* interstitial B at the coincidence interface of Al-terminated θ-CuAl2(001) with TiN(001), one solute atom per 0.72 nm², with TiN strained 0.3% and 0.3% to fit a 1:4 surface-cell match at 0° rotation: DFT (r2SCAN) (remark: not checked against measurements; an idealized interface, with no sites tried inside the TiN) free-surface segregation energy from an interstitial site in bulk CuAl2 (negative if bound), solute on the CuAl2 fracture surface -0.03 eV
* interstitial N at the metastable form of the coincidence interface of Al-terminated θ-CuAl2(001) with Ta-terminated WC-type TaN(0001), one solute atom per 1.08 nm², with TaN strained 0.1% and -3.7% to fit a 3:15 surface-cell match at 15° rotation: DFT (r2SCAN) (remark: not checked against measurements; an idealized interface, with no sites tried inside the TaN; the clean interface may be only metastable; the host has moments that may be an artifact; the conductor would break within itself first; the fracture surfaces are metastable) free-surface segregation energy from an interstitial site in bulk CuAl2 (negative if bound), solute on the CuAl2 fracture surface -0.14 eV
* interstitial N at the coincidence interface of Al-terminated θ-CuAl2(001) with O-terminated α-quartz SiO2(0001), one solute atom per 1.08 nm², with SiO2 strained 3.5% and -0.4% to fit a 3:5 surface-cell match at 15° rotation: DFT (r2SCAN) (remark: not checked against measurements; an idealized interface, with no sites tried inside the SiO2; the partner has distorted; the conductor would break within itself first; the fracture surfaces are metastable; the bare oxygen-rich face may have a lower form) free-surface segregation energy from an interstitial site in bulk CuAl2 (negative if bound), solute on the CuAl2 fracture surface -0.14 eV